DFT results

Compound; Symmetry; Case; Method; Remark; Principal value of A(¹⁹F) with the smallest magnitude [MHz]; ¹⁹F hyperfine A-tensor eigenvalue with the second-largest absolute value [MHz]; Largest-magnitude ¹⁹F HFC tensor principal component [MHz]; Core spin-polarization component of the ¹⁹F isotropic HFCC [MHz]
4H-SiC; P6_3mc, #186; nearest-neighbor F_i–C_i pair, 4H polytype, charge -2, spin 1/2, about Cs symmetry, nucleus: F with 4 Si at 1.91 to 2.05 Å, part of the defect, 2.39 Å from the atom with the most spin; HSE06 hybrid DFT; in a test radical the isotropic part was over 25% off the all-electron value; -1.24; -9.63; -14.2; -1.74
c-Si; -; nearest-neighbor F_i–Au_Si pair, charge +1, spin 1/2, about Cs symmetry, nucleus: F with 1 Si at 1.62 Å, part of the defect, 3.19 Å from the atom with the most spin; HSE06 hybrid DFT; "rough, as it's sensitive to the k-mesh; in a test radical the isotropic part was over 25% off the all-electron value"; 1.17; -15.4; -17.2; -5.27
quartz (SiO2); P3_221, #154; nearest-neighbor F_O–Al_Si pair, charge -1, spin 1/2, about C1 symmetry, nucleus: F with 1 Al at 1.76 Å, part of the defect, 2.08 Å from the atom with the most spin; HSE06 hybrid DFT; "this charge is never the stable one; in a test radical the isotropic part was over 25% off the all-electron value"; 750; 755; 1391; -132
InGaZnO4; P2/m; F on O's site next to Li on Zn's site, Ga and Zn ordered in rows, charge +1, spin 1/2, on the O site with 3 In and 1 Zn at a mean 2.12 Å, about Cs symmetry, nucleus: F with 1 Li at 2.08 Å and 3 In at 2.28 to 2.32 Å, part of the defect, 2.83 Å from the atom with the most spin; HSE06 hybrid DFT; in a test radical the isotropic part was over 25% off the all-electron value; -12.5; -13.7; 18.7; -5.29
monoclinic HfO2; -; nearest-neighbor N_i–F_O pair, charge +1, spin 1/2, on the O site with 3 Hf at a mean 2.08 Å, about C1 symmetry, nucleus: F with 3 Hf at 2.15 to 2.26 Å and 1 O at 2.45 Å, part of the defect, 2.54 Å from the atom with the most spin; HSE06 hybrid DFT; "this charge is never the stable one; in a test radical the isotropic part was over 25% off the all-electron value"; -4.40; -6.34; 13.7; -1.81
cubic In2O3; -; nearest-neighbor F_i–F_O pair, charge +1, spin 1/2, about C1 symmetry, nucleus: F with 3 In at 2.16 to 2.31 Å, 1 O at 2.39 Å and 1 F at 2.41 Å, part of the defect, 2.39 Å from the atom with the most spin; HSE06 hybrid DFT; in a test radical the isotropic part was over 25% off the all-electron value; -39.3; -40.5; 161; -45.8
cubic diamond (C); -; point defect F_C, charge +2, spin 1/2, about C3v symmetry, nucleus: F with 1 C at 1.46 Å, part of the defect, 1.95 Å from the atom with the most spin; HSE06 hybrid DFT; in a test radical the isotropic part was over 25% off the all-electron value; 3132; 3132; 3173; 56.2
ordered Hf0.5Zr0.5O2; Pc, #7; nearest-neighbor V_O–F_O pair, polar orthorhombic phase, Hf and Zr in alternate (001) planes, charge 0, spin 1/2, on the O site with 2 Hf and 1 Zr at a mean 2.11 Å and the O site with 2 Hf and 2 Zr at a mean 2.19 Å, about C1 symmetry, nucleus: F with 2 Hf at 2.19 to 2.28 Å, 1 Zr at 2.31 Å and 1 O at 2.50 Å, part of the defect, 5.12 Å from the atom with the most spin; HSE06 hybrid DFT; in a test radical the isotropic part was over 25% off the all-electron value; 3.18; 4.34; 11.0; -0.48